Compound & Symmetry & System & Method & Remark & Result & experiment \\
\hline
K2TiH6 & P-62m & on the lattice of K2HfH6 & WC & - & calculated band gap 2.6 eV & - \\
niobium metal & #66 & - & r2SCAN+SOC & - & D(E) averaged from about 0.2 eV below to about 0.2 eV above EF 1.010 states/eV per atom & - \\
CoAl4 & I4/mmm & +1.12% shear strain between [110] and [001] & rSCAN & - & D(E) averaged from about 0.2 eV below to about 0.2 eV above EF 0.393 states/eV per atom & - \\
Al4NAs2Bi & I-4 & - & SevenNet-l3i5 (machine-learned potential) & - & average volume per atom 21 A^3/atom & - \\
C₆N₆O₃ & #176 & 4 GPa & DD-r2SCANH & - & calculated band gap 4.2 eV & - \\
Sc₅Nb₂O₁₂ & #12 & - & r2SCAN+D3(BJ) & - & average volume per atom 11 A^3/atom & - \\
HfZrPb & #129 & in the unit cell of HfZrSn & r2SCAN+SOC & - & D(E) averaged from about 0.2 eV below to about 0.2 eV above EF 0.653 states/eV per atom & - \\
Mg₃SrO₄ & #65 & - & GGA-PBEsol & without LO-TO splitting & highest-frequency Γ mode without LO–TO splitting 574 cm-1 & - \\
Cu2SnSiO6 & Pmm2 & - & HSE06+D3(BJ) & not the ground state & reciprocal of the direction-averaged inverse hole effective mass 1.580 m₀; maximum local spin moment 0.773 μB & - \\
lutetium disilicate & #227 & - & r2SCAN+rVV10 & - & heat of formation -3.5 eV/atom & - \\
VNO₂F₆ & #65 & - & rVV10 & doubtful & CBM effective mass 7.33 m₀ & - \\
Cs₄BaSr₃As₂Sb₂ & #42 & - & GGA-PBEsol & - & CBM effective mass 0.22 m₀ & - \\
In₅Ga₂N₇ & #119 & - & r²SCAN & without LO-TO splitting & highest-frequency Γ mode without LO–TO splitting 635 cm-1 & - \\
half-Heusler ScPdBi & - & - & r2SCAN0 & - & calculated direct band gap 1.323 eV & - \\
ZnC₄H₄O₄ & #5 & - & HSE12 & - & calculated direct band gap 7.662 eV & - \\
B2 TiRh & #221 & - & optPBE-vdW & - & heat of formation -0.7 eV/atom & TiRh (phase not stated): formation enthalpy = -143 kJ/mol (calorimetry at 1400 K, high-temperature mixing calorimetry) \\